DFT results

DFT (r2SCAN) run on SiO2(amorphous)/HfO2(largely crystalline) with a layer of ThO_x (remark: a learned potential made the glass) finished: ΔVT = -0.469 V, increase in stack thickness = 3.160 Å, energy per cation relative to the crystalline oxide = 0.576 eV